Simulation summary

At the DFT (r2SCAN) level, an O atom (bonded to 2 In and 2 Ga; to 1 In and 2 Ga without the defect; 3.97 Å from the defect) at an O vacancy with one H 3.7 Å away (charge -1; as H on metal; the missing O was bonded to 2 In and 1 Ga; the metals nearest to the vacant site are In at 2.0 Å, In at 2.0 Å, In at 3.4 Å, In at 3.4 Å and In at 3.5 Å) in amorphous indium gallium oxide with an atomic In:Ga ratio of 3:1 (remark: not checked against measurements; a learned potential made the glass; metals trap two of the electrons, and in HSE06 such forms are almost never as stable as charge +1; without the cell's charged background, about 0.2 eV higher per unit of positive charge; with the core hole its sign may differ) shows an initial-state O 1s core-level binding energy shift relative to the O average in the defect-free film of -0.10 eV and an initial-state O 1s core-level shift (CLS) from the same atom's binding energy in the pristine structure of -0.31 eV.
According to r²SCAN+rVV10, a loss peak (mostly the O-H stretch of OH bonded to Ga) in the infrared difference spectrum (after less before, reacting groups only, field normal to the surface, 20 cm-1 line width) of the step O-ZrCl3* + H2O → O-ZrCl2(OH)* + HCl (earlier: ZrCl4 binds at O-H and loses Cl as HCl) on amorphous InGaZnO4 slab bearing 6.9 OH per square nanometer of surface (cell covering 1.2 square nanometres) (remark: such values missed their lab check in r2SCAN+rVV10; one small patch, and a learned potential made the glass; other bonds also changed, which the equation doesn't show; the product may have lower forms) has a harmonic vibrational wavenumber ν̃ of 3795 1/cm.
According to optB88-vdW//rev-vdW-DF2, SiH2I2(ads) → SiH2I(ads) + I(ads) over Cl-precovered (7.2 per nm²) Ru/Si-terminated RuSi(110) of the CsCl type (0.97 nm² of surface per periodic cell) (remark: the same calculation in rev-vdW-DF2 missed its lab check on clean surfaces' barriers; the surface itself rearranges; any barrier to entering the layer is left out; only an estimate, as no saddle converged) has a TS energy vs. gas-phase reactant of -0.42 eV.
According to ωB97M-V/SMD//B3LYP-D4, the first transition state in the aqueous cleavage of the Si-Si bond of Si(OH)2-Si on an edge of a ten-atom cage cut from silicon and capped with H, as on a (100) face (a cluster model of silicon) by HF with H3O⁺ (3 further explicit waters, etchant at 1 mol/L, its parts already together, associative path; at this point: Si-F forms and 2 H transfers) has a Wiberg bond order between the central Si and the leaving Si of 0.92, an IAO charge on the central Si atom of 1.18 e, a net atomic charge of the leaving Si from IAO population analysis of -0.02 e and a Si-F Wiberg bond order (forming bond) of 0.22.